## amorphous InGaZnO4, O atom (bonded to 2 In and 2 Ga; 2.96 Å from the defect) at an O vacancy holding two H (charge 0; as two H on metals; the missing O was bonded to 2 In and 1 Zn; nearest metals In at 2.0 Å, In at 2.4 Å, Zn at 3.2 Å, Ga at 3.3 Å and Ga at 3.6 Å)
DFT (r2SCAN) results
remark: not checked against measurements; a learned potential made the glass; with the core hole its sign may differ
initial-state O 1s binding-energy shift (relative to its element's mean in the defect-free film): 0.79 eV
initial-state O 1s binding-energy shift (relative to the same atom without the defect): 0.19 eV

## H_i near the Al2O3/GaN(0001) interface, 4.6 Å into amorphous Al2O3 from interface 2, N face (000-1) of GaN against Al2O3, bonded to 1 O at charge +1 and to 1 Al at charge -1
DFT (r2SCAN) results
remark: one site in one model; its depth differs with its charge; the same calculation in HSE06 missed its lab check
effective correlation energy U (charge 0): -3.18 eV

## magnesium oxide (Fm-3m), Ca at the Mg position (CaMg)
hybrid DFT (HSE06) results
remark: this charge state isn't settled
distance from the Ca atom to its nearest neighbour, O (charge 0): 2.21 Å
displacement of the Ca atom from the lattice site (charge 0): 0.00 Å

## epitaxial Cu strained to the in-plane lattice of Mo(100)
rev-vdW-DF2 results
remark: the same calculation in r2SCAN+rVV10 missed its lab check on wetting
energy per atom to add monolayer 1 from the unstrained bulk metal (negative if it wets): -0.34 eV
energy per atom to add monolayer 2 from the unstrained bulk metal: -0.15 eV
energy per atom to add monolayer 3 from the unstrained bulk metal: 0.16 eV
change in surface energy from the first monolayer, against the bulk metal: -0.55 J/m²
binding energy per atom of the first monolayer against free atoms (positive if bound): 3.94 eV
energy per atom to bury the first monolayer under the substrate's top layer: 1.28 eV

## CH2C(O)CHNCH2O(ads) → CH2NCHC(CH2)O(ads) + O(ads) on the Cu(111) surface
harmonic transition-state theory on r2SCAN+rVV10//rev-vdW-DF2 results
remark: the same calculation in rev-vdW-DF2 missed its lab check on barriers
log10 of the forward rate constant in s⁻¹ (200 °C): 4.8
log10 of the forward rate constant in s⁻¹ (300 °C): 6.1
log10 of the forward rate constant in s⁻¹ (400 °C): 7.1
log10 of the backward rate constant in s⁻¹ (300 °C, per site at unit coverages): 9.4

## clean Ru(0001) surface, reaction Mo(NMe2)4 → Mo(NMe2)3* + NMe2* (Mo(NMe2)4 = tetrakis(dimethylamido)molybdenum), cell footprint 1.01 nm²
rev-vdW-DF2//r2SCAN+rVV10 results
remark: r2SCAN+rVV10 missed its lab check on barriers; a structure isn't fully relaxed; crowded by its periodic images; the path was followed in a higher electronic state
activation barrier (from the adsorbed state): 0.33 eV
transition-state energy (relative to the separated reactants): -3.40 eV

## wurtzite GaN with 4.17% B on the cation sublattice, (0001) film, equibiaxial strain -3%, one SQS realization (Ga46B2N48), lowest unconstrained path found for polarization switching in 48 f.u.
r2SCAN+rVV10 results
volume per cation site (at the transition state): 21.60 Å³
c/a ratio (at the transition state): 1.748
calculated band gap (at the transition state): 2.56 eV

## aqueous cleavage of the As-O bond of As(OH)2-OAs(OH)2 (a cluster model of the native oxide of a III-V compound of As) by OH⁻, extra explicit waters: 3, etchant: 1 M, mechanism: direct (no adduct), path: alternative to the lowest found
ωB97M-V/SMD//B3LYP-D4 results
remark: this method missed its lab check
Gibbs energy barrier at 25 °C (largest rise from the reactants or any minimum reached first): 62.9 kJ/mol

## bare Ir(111), surface Ir atom (bonded to H and 9 Ir, and to Ge of the adsorbate; 0.1 Å above the adsorbate-free surface's top heavy atom; one of 3 alike) beside reacted GeH4 (split into GeH (on Ir) and 3 × H (on Ir)), coverage 0.98 per nm²
r2SCAN+rVV10 results
remark: other products may be lower
bond length Ir-H: 1.79 Å
shortest bond length Ir-Ir: 2.71 Å
longest bond length Ir-Ir: 2.83 Å
bond length Ir-Ge (to the adsorbate): 2.38 Å

## monoclinic hafnium oxide, complex of interstitial H and S at the O position (H_i–S_O), charge state -1, 3-fold coordinated O site, C1 symmetry
DFT (r2SCAN) results
bond length H-Hf (the shortest at the defect): 1.913 Å
net spin moment: 0 μB

## heavily doped Si (Fd-3m) with In substituting for 1.85% of the host atoms (9.2×10²⁰ cm⁻³), non-SOC calculation, ordered array of neutral impurities, host at its undoped r2SCAN lattice constants
TASK on r2SCAN geometries results
remark: not checked against measurements
shift of the valence band edge on doping (aligned at the host's cores): 0.315 eV
spectral weight kept by the valence band edge: 74 %
share of the valence band edge on In: 12 %
shift of the conduction band edge on doping (aligned at the host's cores): 0.061 eV
spectral weight kept by the conduction band edge: 97 %
share of the conduction band edge on In: 1.7 %

## α-alumina (R-3c), complex of the O self-interstitial and Cl at the O position (O_i–Cl_O), charge -1, atom: Al with 5 O at 1.79 to 2.04 Å and 1 Cl at 2.16 Å, 2.2 Å from the defect
r2SCAN ΔSCF results
remark: such values missed their lab check, which had only other elements
core-level Al 2p binding-energy shift (relative to the perfect crystal): -0.48 eV
initial-state part of the Al 2p shift (relative to the perfect crystal): -0.37 eV
final-state (screening) part of the Al 2p shift (relative to the perfect crystal): -0.11 eV

## α-cristobalite SiO2(101) with 4.9 single silanols per nm², etch step (*CH2)2(*O)SiF + HF(g) → (*CH2)(*O)SiF2 + *CH3 (HF breaking the Si-C back bond; CH2 in place of two of the site's O neighbours), 1.63 nm² cell
HSE06-D3(BJ)//r2SCAN+rVV10 results
remark: not checked against measurements
adsorption energy before reaction (negative if bound): -0.63 eV
reaction energy (from the separated reactants to the product): -0.84 eV

## amorphous SiCN:H with a hydrogen content of 39 at.% (simulation cell Si36N22C28H54), reaction Si-H + HCl → Si-Cl + H2 of one molecule with one Si-H bond, local environment of one typical 1.49 Å bond: 1 H, 2 N and 1 C around the attacked Si, 1 Si on the leaving H
r2SCAN on r2SCAN+rVV10 geometries results
remark: barely checked against measurements; the glass is a bond-switching model; probably about 0.2 eV too low, to judge by coupled cluster on molecules
transition-state energy (relative to the free gas and the empty glass): 1.58 eV
activation barrier (from the molecule's lowest state beside the bond): 1.61 eV

## Si(111) with one H bonded to every outermost Si atom, etch step (*Si)SiCl3 + Cl(g) → *Si• + SiCl4(g) (Cl• breaking the last Si-Si back bond; once the site has reacted with 2 HCl), simulation cell with a 1.15 nm² cross-section parallel to the surface
HSE06-D3(BJ)//r2SCAN+rVV10 results
remark: this method missed its lab check on barriers; a barrierless path may exist; semilocal DFT tends to lower or remove radicals' barriers; the path was followed in a higher electronic state
overall barrier (largest rise from any state to a later one, desorption included): 0.50 eV

## the gas-phase ion-pair formation e⁻ + HfCp(NMe2)3 → Hf(NMe2)3⁺ + Cp⁻ + e⁻
B2GP-PLYP-D3(BJ)//ωB97X-D3(BJ) results
remark: not checked against measurements
thermochemical threshold energy at 0 K: 7.85 eV

## 3C-silicon carbide, C vacancy (VC), 3C polytype, charge +1, spin 1/2, about Cs symmetry, nucleus: Si with 3 C at 1.86 to 1.90 Å, 3.04 Å from the atom with the most spin
PBEsol on HSE06 geometries results
remark: not a gapped ground state in this method
net spin on the atom (in its Voronoi cell): 0.067 electrons

## interstitial O in amorphous In-Zn-O with an In/Zn atomic ratio of 2/1, at a site where it rests at charge 0 as a peroxide ion, with O bonded to In at 2.20 Å, In at 2.26 Å, and O bonded to In at 2.18 Å, In at 2.26 Å, In at 2.31 Å, Fermi level at the conduction band minimum, against ½O2
hybrid DFT (HSE06) results
remark: a learned potential made the glass; not checked against measurements, and a related check on crystals missed; one site in one model
formation energy (charge 0): 0.75 eV
formation energy (charge -2): 0.12 eV

## Co adatom on Si-terminated fluorite CoSi2(111), ideal bulk truncation, energetically most favorable termination
RPBE + transition-state theory with r2SCAN vibrations results
remark: the same calculation in r2SCAN missed its lab check on pure metals' adatoms; the vibrations may not be converged with the k-points; a lower form of the defect may exist; the vibrations' electronic state is unsure; this ideal face wouldn't be stable in equilibrium
log10 of the defect's own diffusion coefficient in cm²/s at 300 °C: -15.3
log10 of the surface mass-transport diffusivity δD in cm³/s at 100 °C (stoichiometric crystal): -40.3
log10 of the surface mass-transport diffusivity δD in cm³/s at 300 °C (stoichiometric crystal): -30.2
log10 of the surface mass-transport diffusivity δD in cm³/s at 400 °C (stoichiometric crystal): -27.4

## Pt (Fm-3m), cleavage through a sheet of Ru on Pt sites in the (111) plane, 3.72 Ru per nm² or 1 per 4 primitive cells of the plane, neutral cell, cut between atomic planes 2.27 Å apart
DFT (r2SCAN) results
remark: a lower, probably false magnetic state was set aside
traction (at a rigid opening of 0.25 Å): 25.5 GPa
traction (at a rigid opening of 0.45 Å): 30.1 GPa
traction (at a rigid opening of 0.65 Å): 28.1 GPa
traction (at a rigid opening of 0.9 Å): 22.4 GPa
traction (at a rigid opening of 1.4 Å): 11.8 GPa
traction (at a rigid opening of 2.2 Å): 3.62 GPa

## bare m-ZrO2(-111) surface, Cl atom (in ClH2Si; bonded to Si, and to Zr of the surface) of reacted SiH2Cl2 (split into ClH2Si (on O and Zr) and Cl (on Zr)), areal coverage of 0.75 per square nanometer
r2SCAN ΔSCF on r2SCAN+rVV10 geometries results
remark: not checked against measurements; other products may be lower
core-level Cl 2p3/2 binding-energy shift (relative to Cl bonded to Si in gaseous SiH2Cl2): -1.28 eV
initial-state part of the Cl 2p3/2 shift (relative to Cl bonded to Si in gaseous SiH2Cl2): 0.16 eV
final-state (screening) part of the Cl 2p3/2 shift (relative to Cl bonded to Si in gaseous SiH2Cl2): -1.44 eV

## aqueous SiHF2-GeH3 + F⁻ reaction (Si–Ge cleavage, SiGe cluster model), explicit solvation by 3 further H2O, 1 mol dm⁻³ etchant, by an associative mechanism
ωB97M-V/SMD//B3LYP-D4 results
remark: this method missed its lab check; no saddle was found, so a constrained structure stands in for it; in ωB97M-V/SMD it lies below a neighboring minimum, so is no barrier from that side
Gibbs energy of the first transition state relative to the separated reactants (Si-F forms, 25 °C): 27.6 kJ/mol

## clean W(110) surface, C atom (bonded to O and Mo, and to 3 W of the surface; one of 3 alike) of intact adsorbed Mo(CO)6, areal coverage of 0.88 per square nanometer
r2SCAN ΔSCF on r2SCAN+rVV10 geometries results
remark: not checked against measurements; at best metastable, as a reacted form is lower
core-level C 1s binding-energy shift (relative to C bonded to O and Mo in gaseous hexacarbonylmolybdenum, after adding the adsorbate-free surface's work function): -3.98 eV
initial-state part of the C 1s shift (relative to C bonded to O and Mo in gaseous hexacarbonylmolybdenum, after adding the adsorbate-free surface's work function): -0.50 eV
final-state (screening) part of the C 1s shift (relative to C bonded to O and Mo in gaseous hexacarbonylmolybdenum, after adding the adsorbate-free surface's work function): -3.48 eV

## amorphous Ga-Zn oxide (Ga:Zn = 1:5), O atom (of a hydroxyl; neighbours Zn at 1.94 Å (which has 4 O), Zn at 2.05 Å (4 O), Zn at 2.07 Å (4 O); H at 1.003 Å; 1.0 Å from the defect) at interstitial H (charge +1; as a hydroxyl; nearest metals Zn at 2.4 Å, Zn at 2.4 Å, Zn at 2.6 Å, Zn at 2.8 Å and Zn at 2.8 Å)
HSE06 on r2SCAN geometries results
remark: such values missed their lab check; a learned potential made the glass; includes a lasting rearrangement of the glass
quadrupole coupling C_Q of ¹⁷O: -4.38 MHz
field-gradient asymmetry η: 0.58